DFT results

Within PBEsol on HSE06 geometries, W incorporated on the Hf sublattice complexed with interstitial O (W(Hf)–O(i)) in ordered Hf0.5Zr0.5O2 (space group #7) (polar orthorhombic phase, Hf and Zr in alternate (001) planes, charge -1, spin 1/2, about C1 symmetry, nucleus: Hf with 7 O at 2.07 to 2.26 Å, 3.6 Å from the atom with the most spin) is found to have a spin density integrated over the atom's Voronoi cell of 0.008 electrons.

Y on Hf's site next to interstitial Li in monoclinic HfO2 (space group P21/c) (charge -1, spin 1/2, about C1 symmetry, nucleus: Hf with 7 O at 2.04 to 2.26 Å, 3.64 Å from the atom with the most spin) was studied in DD-PBE0 on HSE06 geometries (remark: this charge is never the stable one), where its spin density integrated over the atom's Voronoi cell equals 0.008 electrons.

Nb incorporated on the Si sublattice (Nb(Si)) in 4H-silicon carbide (space group #186) (4H polytype, charge -1, spin 1, on the quasi-cubic site of Si, about C3v symmetry, nucleus: Si with 4 C at 1.85 to 1.91 Å, 3.3 Å from the atom with the most spin, mean of 3 alike) was studied in HSE, where its spin density integrated over the atom's Voronoi cell equals 0.018 electrons, its net s-electron spin within the atom's projector augmented-wave sphere equals 0.005 electrons, its p-orbital spin population in the atom's PAW sphere equals 0.004 electrons and its d-projected spin magnetization within the atom's PAW sphere equals 0.002 electrons.